When vanadium (V, which isn't a vacancy) on Ga's site in zinc-blende GaAs (space group F-43m) (charge 0, spin 1, about Td symmetry, nucleus: V with 4 As at 2.47 Å, part of the defect and with the most spin) is calculated with HSE06 hybrid DFT (remark: not checked against measurements), the quadrupole coupling eQVzz/h of ⁵¹V is 0.00 MHz.
When vanadium incorporated on the Hf sublattice in m-HfO2 (charge +2, spin 1/2, about C1 symmetry, nucleus: V with 6 O at 1.73 to 2.25 Å, part of the defect, 2.85 Å from the atom with the most spin) is calculated with PBEsol on HSE06 geometries (remark: not checked against measurements; a lower, rearranged state exists), the quadrupole coupling eQVzz/h of ⁵¹V is -2.93 MHz.
When vanadium (V, which isn't a vacancy) on B's site in BN (space group F-43m) (charge -1, spin 3/2, about C3v symmetry, nucleus: V with 4 N at 1.85 to 1.86 Å, part of the defect and with the most spin) is calculated with PBEsol on HSE06 geometries (remark: not checked against measurements), the quadrupole coupling eQVzz/h of ⁵¹V is 7.14 MHz.
We ran DD-PBE0 on HSE06 geometries on the complex formed by Ge incorporated on the Si sublattice and vanadium incorporated on the Si sublattice in 4H-SiC (space group P63mc) (4H polytype, charge 0, spin 1/2, on the hexagonal site of Si and the quasi-cubic site of Si, about Cs symmetry, nucleus: V with 4 C at 1.95 to 1.98 Å, part of the defect and with the most spin) (remark: not checked against measurements) and found that its quadrupole coupling eQVzz/h of ⁵¹V is -6.35 MHz.
When vanadium incorporated on the Si sublattice in sinoite (Si2N2O) (charge -1, spin 1, about C1 symmetry, nucleus: V with 1 O at 1.81 Å and 3 N at 1.92 to 1.95 Å, part of the defect and with the most spin) is calculated with r2SCAN on HSE06 geometries (remark: not checked against measurements), the quadrupole coupling eQVzz/h of ⁵¹V is 1.34 MHz.
When the complex formed by a substitutional Au atom and a vanadium interstitial in diamond cubic Si (space group Fd-3m) (charge 0, spin 1, about C3v symmetry, nucleus: V with 9 Si at 2.46 to 2.75 Å and 1 Au at 2.58 Å, part of the defect and with the most spin) is calculated with DD-PBE0 on HSE06 geometries (remark: not checked against measurements), the quadrupole coupling eQVzz/h of ⁵¹V is -0.71 MHz.
When vanadium incorporated on the Ge sublattice in rutile GeO2 (charge 0, spin 1/2, about D2h symmetry, nucleus: V with 6 O at 1.91 to 1.92 Å, part of the defect and with the most spin) is calculated with r2SCAN on HSE06 geometries (remark: not checked against measurements), the quadrupole coupling eQVzz/h of ⁵¹V is -9.75 MHz.